DFT results

Task: estimate the PBE0-D3(BJ)//ωB97X-D3(BJ) result for gaseous GeH2Cl2 (name: dichlorogermane).
Answer: first vertical ionization energy 11.12 eV

Q: What does B2GP-PLYP-D3(BJ)//ωB97X-D3(BJ) give for gaseous CrS3 (name: chromium trisulfide) (remark: not checked against measurements)?
A: The first vertical ionization energy is 9.82 eV, the adiabatic ionization energy (rearranged cation) is 7.80 eV and the EA_ad is 3.48 eV.

Q: What does B2GP-PLYP-D3(BJ)//ωB97X-D3(BJ) give for gaseous NbCl4 (name: niobium tetrachloride) (remark: not checked against measurements)?
A: The first vertical ionization energy is 7.80 eV, the adiabatic ionisation potential (AIP) is 7.62 eV, the VEA is 2.06 eV, the EA_ad is 2.50 eV and the VDE of the anion is 2.85 eV.

Q: What does CCSD(T)//ωB97X-D3(BJ) give for gaseous Ge(O)H (name: hydridooxogermanium) (remark: not checked against measurements)?
A: The first vertical ionization energy is 9.74 eV, the adiabatic ionization energy (rearranged cation) is 5.69 eV, the VEA is 2.04 eV, the EA_ad is 2.21 eV and the VDE of the anion is 2.31 eV.

Q: What does ωB97M-V//ωB97X-D3(BJ) give for gaseous CH3C≡CH (name: propyne)?
A: The first vertical ionization energy is 10.31 eV and the adiabatic ionisation potential (AIP) is 10.05 eV.

Q: What does ωB97M-V//ωB97X-D3(BJ) give for gaseous V(O)H3 (name: trihydridooxovanadium) (remark: not checked against measurements)?
A: The first vertical ionization energy is 12.00 eV, the VEA is 1.88 eV, the EA_ad is 2.45 eV and the VDE of the anion is 2.78 eV.

Task: estimate the ωB97M-V//ωB97X-D3(BJ) result for gaseous TiH3(SH) (name: trihydrido(sulfanyl)titanium) (remark: not checked against measurements).
Answer: first vertical ionization energy 10.49 eV, adiabatic ionization energy (rearranged cation) 7.51 eV, VEA 1.55 eV, EA_ad 2.03 eV and VDE of the anion 2.30 eV

Task: estimate the CCSD(T)//ωB97X-D3(BJ) result for gaseous SiMe2(nBu) (name: butyldimethylsilicon) (remark: not checked against measurements).
Answer: first vertical ionization energy 7.07 eV, adiabatic ionisation potential (AIP) 5.81 eV, VEA 0.35 eV and VDE of the anion 1.53 eV